Calculations on Co2Ag3Cu11 (P3m1) with DFT (LDA) yield a magnetic moment of 0.18 Bohr magnetons per atom.

Calculations on CdCoF4 (No. 65) ([001], [100] shear strain component = +4.5%) with DFT-PBE yield a calculated band-gap energy of 0.74 eV.